Computed values

Compound & Space group & System & Theory & Remark & Result \\
\hline
CoK4O4 & P4_2/nmc & - & r2SCAN+U & - & occupation n_3p per K atom 6.0; normalized first moment of the occupied K 3p projected density of states about the VBM -12.73 eV; occupation n_3d per Co atom 6.7; normalized first moment of the occupied Co 3d projected density of states about the VBM -4.70 eV; occupation n_2p per O atom 5.2; normalized first moment of the occupied O 2p projected density of states about the VBM -1.40 eV \\
MoRu2 & C2/m & - & r2SCAN meta-GGA & metallic, and in good metals electrons carry most of the heat & ratio of bulk modulus to shear modulus 2.08; longitudinal sound velocity 6.57 km s⁻¹; S-wave velocity VS 3.55 km s⁻¹; vm 3.97 km s⁻¹; ΘD 488 K; amorphous limit of the lattice thermal conductivity 1.3 W m⁻¹ K⁻¹ \\
CuGa2Pt4Y & R-3m & - & r2SCAN meta-GGA & - & electronic density of states at the Fermi level N(EF) 0.35 per eV per atom \\
AgGaMg4 & C2/m & - & r2SCAN meta-GGA & metallic, and in good metals electrons carry most of the heat & ratio of bulk modulus to shear modulus 2.57; longitudinal sound velocity 4.48 km s⁻¹; S-wave velocity VS 2.27 km s⁻¹; vm 2.54 km s⁻¹; ΘD 280 K; amorphous limit of the lattice thermal conductivity 0.69 W m⁻¹ K⁻¹ \\
Au3Ba2Sn & Imm2 & - & r2SCAN meta-GGA & - & EFG Vzz (Sn) -7.06 ×10²¹ V/m²; asymmetry parameter η of the Sn EFG tensor 0.58 \\
KMnHP3O10 & P-1 & - & r2SCAN+U & - & bulk modulus B0 23 GPa \\
RuTa3Zr2 & P6_3/mmc & - & r2SCAN meta-GGA & - & width of the energy range where the principal components of Re ε differ in sign 0.00 eV; mean imaginary part of the interband dielectric function from 800 to 2500 nm 51 \\
Br6SnTl2Zn & R-3 & - & r2SCAN+rVV10 & - & EFG Vzz (Sn) 2.27 ×10²¹ V/m²; asymmetry parameter η of the Sn EFG tensor 0.00; EFG Vzz (Br) 22.2 ×10²¹ V/m²; asymmetry parameter η of the Br EFG tensor 0.08; absolute value of eQV_zz/h at the bromine nucleus 166 MHz; highest zero-field quadrupole resonance frequency of the Br nuclei 83.0 MHz \\
Co3S8Ta2 & Pbam & - & HSE06 hybrid DFT & - & calculated single-spin-channel band gap 0.98 eV \\
Ba3O14PbV4 & P-1 & - & r2SCAN shifted to the HSE06 gap & - & refractive index n for 589 nm light polarised at 40° to the c axis 2.01; principal refractive index at 589 nm (39° from b) 2.05; refractive index n for 589 nm light polarised at 51° to the c axis 2.09 \\
CaLa2CoSn & P4/mmm & 119Sn Mössbauer spectrum & r2SCAN meta-GGA & - & Sn isomer shift relative to CaSnO3 or SnO2 1.85 mm/s; Sn quadrupole splitting -0.16 mm/s; EFG Vzz (Sn) 1.95 ×10²¹ V/m²; asymmetry parameter η of the Sn EFG tensor 0.00 \\
CaS4SnSr2 & P2/m & - & r2SCAN + spin-orbit coupling & - & magnitude of the valence-band spin splitting 0.00 meV; valence-band spin-splitting constant 0.00 eV Å; energy separation of the spin-split conduction bands 0.00 meV; conduction-band spin-splitting coefficient α 0.00 eV Å \\
La4Pd3Zn & Pmm2 & - & r2SCAN meta-GGA & - & minimum Pd–Zn interatomic distance 2.84 Å; minimum La–Pd interatomic distance 3.03 Å; nearest-neighbour spacing d(Pd–Pd) 3.03 Å \\
Ge2RhSr & Cmcm & - & r2SCAN meta-GGA & - & L* value 75; color coordinate a* 3; CIELAB b* (+ yellow, − blue) 10; metric chroma C*ab 10 \\
ordered Hf0.5Zr4.5Al & P4/mmm & - & r2SCAN meta-GGA & - & absolute value of eQV_zz/h at the aluminum nucleus 1.22 MHz; highest zero-field quadrupole resonance frequency of the Al nuclei 0.367 MHz \\
PdAl4Si & I41/amd & - & r2SCAN meta-GGA & - & volume 17.4 Å^3/atom \\